| crystal | symmetry | case | functional | ΔE<sub>f</sub> [eV atom⁻¹] |
|---|---|---|---|---|
| Al<sub>2</sub>Nb<sub>6</sub>O<sub>11</sub> | C2/m | spin-paired calculation | r²SCAN+U | -2.69 |
| Ga<sub>2</sub>B | C2/c | - | r²SCAN | 0.11 |
| Nb<sub>3</sub>V<sub>2</sub>Ge | C2/m | - | r²SCAN | -0.23 |
| Ba3V4Ag3 | R3m | - | r²SCAN | 0.32 |